First-principles data

* RhPt4SnP [P4/mmm, #123]: isotropic Eliashberg theory in PBEsol T_c (isotropic Migdal–Eliashberg) 0.0 K
* ZrOsSb [F-43m]: isotropic Eliashberg theory in PBEsol T_c (isotropic Migdal–Eliashberg) 5.4 K
* La5AcIn2 [I4/mmm]: isotropic Eliashberg theory in PBEsol T_c (isotropic Migdal–Eliashberg) 9.4 K
* SrBeSi [P-6m2, #187]: isotropic Eliashberg theory in PBEsol T_c (isotropic Migdal–Eliashberg) 0.2 K
* silver subfluoride (Ag2F) [P-3m1, #164]: isotropic Eliashberg theory in PBEsol T_c (isotropic Migdal–Eliashberg) 0.0 K; vs observed: superconducting temperature 0.066 K (hexagonal)
* delta-YH2 [Fm-3m, #225]: isotropic Eliashberg theory in r2SCAN T_c (isotropic Migdal–Eliashberg) 0.0 K
* Li2PdSb [F-43m, #216]: isotropic Eliashberg theory in r2SCAN T_c (isotropic Migdal–Eliashberg) 0.4 K
* LiHf2Re [Fm-3m, #225]: isotropic Eliashberg theory in PBEsol T_c (isotropic Migdal–Eliashberg) 0.6 K
* L12 ScRh3: isotropic Eliashberg theory in PBEsol T_c (isotropic Migdal–Eliashberg) 0.5 K
* LiRh2P [Fm-3m, #225]: isotropic Eliashberg theory in PBEsol T_c (isotropic Migdal–Eliashberg) 0.0 K
* Ba2PdHg [Amm2, #38]: isotropic Eliashberg theory in PBEsol T_c (isotropic Migdal–Eliashberg) 0.3 K
* BaRhPbBi [Cmcm, #63]: isotropic Eliashberg theory in PBEsol T_c (isotropic Migdal–Eliashberg) 0.7 K